First-principles data

With r²SCAN, we obtain for Pb2ZrSnO6 (space group #38) (-3% biaxial strain in the (100) plane, other dimensions held) an average nearest-neighbour interatomic distance of 2.085 Å, a shortest O–neighbor distance in the first coordination shell of 1.978 Å and a d_max from O to its first coordination shell of 2.091 Å. With revTPSS, we obtain for GeSe (space group F-43m) a mean density of states in a window of roughly ±0.2 eV centred on E_F of 0.158 states/eV per atom and an average Fermi velocity of 3.425 10⁵ m/s. With PBEsol, we obtain for NiAgAl2 (space group #166) (remark: doubtful) a mean density of states in a window of roughly ±0.2 eV centred on E_F of 0.354 states/eV per atom. With PET-OMAD-S (machine-learned potential), we obtain for AuCu2 (space group #164) (-2% uniaxial strain along [0001]) (remark: without LO-TO splitting) a maximum zone-center phonon frequency (no LO-TO splitting) of 248 cm^-1. Calculations on WSSe (space group #187) with PBE+D3(BJ) (remark: doubtful) yield an average electronic part of the relative permittivity of 12.55 and a mean long-wavelength refractive index of 3.542. Calculations on Ga2PAs (space group #115) with PBE yield a reciprocal of the direction-averaged inverse hole effective mass of 0.122 m_0. Calculations on PbSiO3 (space group #221) (on the lattice of PbGeO3) with PBE (remark: without LO-TO splitting) yield a maximum zone-center phonon frequency (no LO-TO splitting) of 416 cm^-1. Calculations on Mg3SSe2 (space group I-4m2) with PET-OMat-S (machine-learned potential) yield a minimum optical phonon frequency ω_min at the Γ point (imaginary modes negative) of 69.61 cm^-1.